Simulation summary

| formula | space group | method | remark | ΔHf [eV/atom] |
|---|---|---|---|---|
| tetragonal NbPtSi2 | P4/mmm, tetragonal | r2SCAN+rVV10 | doubtful: it includes the strain energy of another functional's geometry | -0.43 |